r2SCAN meta-GGA run on ordered CaMg0.5Zn1.5 (space group P63/mmc), v_Ca^×, 36-atom cell, μi = μi(pure element) finished: formation energy = 1.4 eV
r2SCAN+rVV10 run on Sr2YAgSe4 (space group P2/m), Se_i^×, 32-atom cell, μi = μi(pure element) (remark: doubtful: it includes the strain energy of another functional's geometry) finished: formation energy = 0.9 eV
PET-OMAD-S (machine-learned potential) run on ordered Ba0.75Sr0.25 (space group Cmcm), v_Ba^× (next to 4 Ba and 4 Sr), supercell size: 32 atoms, chemical potential limit: Sr-rich finished: formation energy = 0.8 eV
r2SCAN meta-GGA run on Ga5AlAs3Sb3 (space group Cm), neutral F interstitial, 36-atom cell, from the pure elements finished: formation energy = -2.7 eV
DFT (PBEsol) run on PdNi3Ga3Al (space group R3), Ni_Al^×, 32-atom cell, μi = μi(pure element) finished: formation energy = 2.0 eV
PET-OMat-S (machine-learned potential) run on Cu7Si (space group Fm-3m), v_Cu^× (next to 12 Cu), supercell size: 32 atoms, chemical potential limit: Si-rich finished: formation energy = 0.7 eV
r2SCAN meta-GGA run on Ti2Pt2Pd (space group P4/mbm), v_Ti^×, 30-atom cell, μi = μi(pure element) finished: formation energy = 2.9 eV
DFT (PBEsol) run on Tl3TaS3Se (space group R3m), v_S^×, 32-atom cell, μi = μi(pure element) finished: formation energy = 4.0 eV
SCAN run on YHfCoAs2 (space group P63mc), neutral As-on-Hf antisite, 30-atom cell, from the pure elements (remark: doubtful: it includes the strain energy of another functional's geometry) finished: formation energy = 3.0 eV
r2SCAN meta-GGA run on ordered Ga0.125Al0.875P (space group P-42m), v_P^× (next to 3 Al and 1 Ga), 64-atom cell, μi = μi(pure element) finished: formation energy = 4.5 eV
PET-OMat-S (machine-learned potential) run on MgY3Ag4 (space group P4/mmm), v_Mg^×, 32-atom cell, μi = μi(pure element) finished: formation energy = 1.5 eV
SCAN run on AgCuAl3 (space group I4mm), Cu_Ag^×, 45-atom cell, μi = μi(pure element) (remark: doubtful: it includes the strain energy of another functional's geometry) finished: formation energy = -0.1 eV
r2SCAN+D3(BJ) run on Hf4SSe3Te4 (space group Pm), neutral S-on-Te antisite (site 4 of 4), 24-atom cell, from the pure elements finished: formation energy = -1.2 eV
optB88-vdW run on ZrTi3Sb2P2 (space group P3m1), neutral P vacancy (next to 6 Ti), 32-atom cell, from the pure elements (remark: doubtful: it includes the strain energy of another functional's geometry) finished: formation energy = 4.6 eV
r2SCAN meta-GGA run on TaWSSe3 (space group P-3m1), Cu_i^×, 36-atom cell, μi = μi(pure element) (remark: doubtful: it includes the strain energy of another functional's geometry) finished: formation energy = 0.8 eV
SevenNet-l3i5+D3(BJ) (machine-learned potential) run on ordered Hf0.8Ti0.2S0.8Se1.2 (space group P3m1), v_Hf^× (site 1 of 4), 45-atom cell, μi = μi(pure element) finished: formation energy = 7.3 eV
DFT (PBEsol) run on Zr4PtCu (space group P4/mmm), v_Cu^×, 24-atom cell, μi = μi(pure element) finished: formation energy = 1.2 eV
DFT (PBEsol) run on SrMg4Pd2 (space group P42/mnm), neutral Mg vacancy, 28-atom cell, from the pure elements finished: formation energy = 1.4 eV
SOGGA11 run on In3GaAl4P8 (space group Pm), neutral P vacancy (site 2 of 8), 32-atom cell, from the pure elements (remark: doubtful: it includes the strain energy of another functional's geometry) finished: formation energy = 3.4 eV
PET-OMAD-S (machine-learned potential) run on Y3GaO (space group Pm-3m), v_Y^×, 40-atom cell, μi = μi(pure element) finished: formation energy = 1.2 eV
PET-OMat-S+D3(BJ) (machine-learned potential) run on Ga3Al4P7 (space group R3), Al_i^×, 28-atom cell, μi = μi(pure element) finished: formation energy = 3.6 eV
SevenNet-0 (machine-learned potential) run on RbAuF6 (space group R-3), F_i^×, 24-atom cell, μi = μi(pure element) finished: formation energy = 0.8 eV
PET-OMat-S (machine-learned potential) run on PbSnTe2 (space group R3m), neutral Te-on-Sn antisite, 28-atom cell, from the pure elements finished: formation energy = 1.3 eV
DFT (PBEsol) run on ordered AuIn0.5Al1.5 (space group P-4m2), Au_In^×, 24-atom cell, μi = μi(pure element) finished: formation energy = 0.3 eV